1. N replacing O near the interface of an amorphous HfO2 layer on amorphous InGaZn4O7, at a depth of 2.7 Å in amorphous InGaZn4O7 from interface 1: HSE (remark: one site in one model; shallow levels aren't counted; includes a wider rearrangement of the stack) stable charge state at the a-InGaZn4O7 VBM 3 e, charge state of lowest formation energy at the conduction band minimum of amorphous InGaZn4O7 -1 e
2. 2H-WS2 (P63/mmc), Mo on W's site: r2SCAN+rVV10 net atomic charge of Mo from Bader analysis, defect charge state 0 1.30 e
3. clean silicon (001) 2×1 surface with SB steps of the rebonded type, reaction AsH2C(CH3)3(g) → AsHC(CH3)3* + H* (dissociative adsorption) at two neighbouring rebonded atoms at a step's foot (bare Si and bare Si), surface supercell of 4.73 nm²: RPBE//r2SCAN+rVV10 (remark: r2SCAN+rVV10 missed its lab check on barriers; other bonds change too; the steps were kept buckled, though a level form with spins is lower in some methods) activation energy from the adsorbed state 0.07 eV
4. near-interface Sn_Ga plus H in an a-SiO2/a-InGaZnO4 stack, at a depth of 6.3 Å in amorphous InGaZnO4 from interface 1: HSE (remark: one site in one model; an unsure charge correction; not checked against measurements) dissociation energy for release of a free H atom, EF = E_VBM of a-InGaZnO4 5.39 eV, binding energy with respect to atomic H (positive = exothermic binding) at EF = EV + Eg/2 of amorphous InGaZnO4 4.08 eV, dissociation energy for release of a free H atom, EF = E_CBM of a-InGaZnO4 2.77 eV
5. H loss from adsorbed AlH(CH3)2 to give Al(CH3)2* and H* on the Al/Ni termination of NiAl(110) after preadsorption of 8.5 CO/nm², A = 0.94 nm²: harmonic transition-state theory on RPBE//rev-vdW-DF2 (remark: the products may have a lower form, or attract) log10 of the reverse rate constant in s⁻¹ at 300 °C, per site at unit coverages 4.9
6. wurtzite GaN containing 16.7 at.% yttrium relative to total cations, (0001) growth plane, -1% biaxial strain, disorder represented by a single quasi-random Ga40Y8N48 supercell: r2SCAN+rVV10 (remark: not checked against measurements) vL along c at constant D 7.25 km/s
7. reaction Mo(N(CH3)2)2* → Mo(N(CH3)2)* + N(CH3)2* on Si-terminated hexagonal MoSi2(10-11): harmonic transition-state theory on optB88-vdW//rev-vdW-DF2 (remark: the same calculation in rev-vdW-DF2 missed its lab check on barriers; only an estimate, as no saddle converged) log10 k_fwd (s⁻¹) at 200 °C 8.6, log10 k_fwd (s⁻¹) at 300 °C 9.4, log10 k_fwd (s⁻¹) at 400 °C 9.9, log10 of the reverse rate constant in s⁻¹ at 300 °C, per site at unit coverages 7.1
8. iridium (No. 225), isolated 0.67 nm thick (111) slab, slab of 3 atomic layers, ordered H adlayer (7.8 atoms/nm²) on the top surface: PBEsol on rescaled r2SCAN geometries (remark: not checked against measurements) E_ads per H atom (vs. ½ H2, negative = exothermic, ZPE excluded) -0.62 eV
9. reaction 4 TiAl(s) + AlCl3(g) → 5/2 TiAl2(s) + 3/2 TiCl2(s): RPBE//rev-vdW-DF2 (remark: this method missed its lab check, putting depositions too far uphill) electronic contribution to the reaction energy -0.63 eV, reaction free energy ΔG(T = 200 °C, pi = 1 bar for each gas) 0.55 eV, reaction free energy ΔG(T = 300 °C, pi = 1 bar for each gas) 0.78 eV, reaction free energy ΔG(T = 400 °C, pi = 1 bar for each gas) 1.00 eV
10. gas-phase dissociative ionization e⁻ + HfCl3(OPh) → HfCl2(OPh) + Cl⁺ + 2 e⁻: r2SCAN-D4//ωB97X-D3(BJ) (remark: not checked against measurements) Eth (thermochemical, 0 K) 18.31 eV
11. organosilicate glass (SiCOH) with 25% of its bridges as Si-CH2-Si (Si32C16O48H32 model), reaction Si-C + NH3 → Si-NH2 + H-C of one molecule with one Si-C bond, one bond chosen as representative, 1.87 Å long, coordination 2 O + 2 C at the attacked Si and 2 H + 2 Si at the leaving C, angles to the bond at that C 109°, 110°, 111°: r2SCAN on r2SCAN+rVV10 geometries (remark: the same calculation in r2SCAN+rVV10 missed its lab check on reaction energies; the glass is a bond-switching model) energy of reaction from the separated gas molecule and glass, negative when energetically favored 0.28 eV
12. aluminum (No. 225), Al-site Fe impurity at the edge dislocation (b = 1/2⟨110⟩), Burgers vector b = 1/2⟨110⟩, ξ = ⟨112⟩, glide on (111), linear defect density of 1 per 9.8 Å: GGA-PBEsol dNN(Fe) at the dislocation core 2.53 Å, Loewdin partial charge of the iron atom at the dislocation core 0.44 e, separation between the most favourable binding site and the centre of the dislocation core 3.6 Å, ΔV/V (Voronoi) of its most favorable site in the clean core -2.0 %